We ran HSE06 on a Sn3Si6C(010) slab (No. 44) (film thickness 5.9 Å) (remark: doubtful) and found that its workfunction is 4.7 eV.

We ran MACE-MPA-0 (machine-learned potential) on Sn2Pb2HgSe5 (No. 8) (remark: doubtful: the cells may differ in a second way, such as a distortion that only some of them made, so their differences needn't come from the stated change) and found that its atomic volume is 28 A^3/atom.

When a W substitutional on Cr (site 1 of 2) in AgBiCr2O8 (No. 82) (1 of 8 replaced) is calculated with PBEsol, the ΔE_sub is -1.5 eV.

When a neutral vacant Pd site in Pd6AuIn8 (No. 148) (supercell of 30 atoms) is calculated with PBEsol, the density of states within about 0.4 eV of the Fermi energy is 0.379 states/eV per atom.

We ran SCAN on a Sn substitutional on As (next to 3 Ga and 1 In) in InGa3As2Sb2 (No. 8) (25% Sn doping) and found that its computed E_LUMO − E_HOMO is 0.000 eV.

When a Mo substitutional on Mn (next to 4 Co and 4 Mn) in Mn2CoSn (No. 216) (1 of 16 replaced) is calculated with HSE03, the density of states within about 0.4 eV of the Fermi energy is 0.264 states/eV per atom, the degree of spin polarisation around EF is -16.75 %, the total spin moment per cell is 70.93 μ_B and the maximum local spin moment is 3.973 μ_B.

When a (101) surface slab of ScAgAs2 (≈11-Å-thick layer, indices in the ordered crystal's lattice basis) is calculated with r2SCAN, the density of states within about 0.2 eV of the Fermi energy is 0.409 states/eV per atom.

We ran r2SCAN on Se substituting for N (next to 2 Ti and 2 Zr) in ZrTi2N4 (Cmcm) (1 in 24) and found that its density of states within about 0.4 eV of the Fermi energy is 0.072 states/eV per atom.

When a (110) surface slab of MoO2 (approximately 10 Å thick) is calculated with PBEsol, the lattice parameter a is 2.692 Å, the b lattice parameter is 6.936 Å, the average nearest-neighbour interatomic distance is 1.935 Å and the vertical height h between the lowest and highest atoms is 9.876 Å.

We ran PET-OMat-S (machine-learned potential) on Sn5Si3Ge8 (Pm) and found that its modulus of rigidity (Hill average) is 31.69 GPa, its modulus of elasticity (Hill average) is 78.67 GPa, its ν_VRH is 0.241 and its empirically estimated Vickers hardness is 4.785 GPa.

We ran r2SCAN+SOC on a vanadium substitutional on Ti in C15 TiCr2 (1 of 8 replaced) and found that its density of states within about 0.4 eV of the Fermi energy is 0.573 states/eV per atom.

When the (101) surface of BaMg3La2 (P4/mmm) (11.4 Å film) is calculated with BLYP, the E_surf is 0.7 J m⁻².

When an Au5Zn4Ge(101) slab (No. 123) (film thickness 12.5 Å) is calculated with vdW-DF, the density of states within about 0.2 eV of the Fermi energy is 0.248 states/eV per atom.

When a Ta4VGe3(100) slab (No. 140) (film thickness 10.0 Å) is calculated with r2SCAN, the E_surf is 2.6 J m⁻².

When a (110) surface slab of CeC2 (approximately 10 Å thick) is calculated with HSE06, the workfunction is 2.2 eV.

When an In substitutional on Si in HfSiO4 (No. 141) (1 of 8 replaced) is calculated with PBEsol (remark: doubtful: the moment doesn't fit the electron count, so bands are partly filled on this k-mesh), the total spin moment per cell is 0.858 μ_B and the maximum local spin moment is 0.081 μ_B.